Computed values

compound	symmetry	system	functional	result
La3LuRu4Sn2	Amm2	-	DFT (PBEsol)	mean density of states in a window of roughly ±0.2 eV centred on EF 0.679 states/eV per atom
CH6N4O4	P21/c	at 8 GPa	HSE06+D3	computed minimum direct energy gap 3.145 eV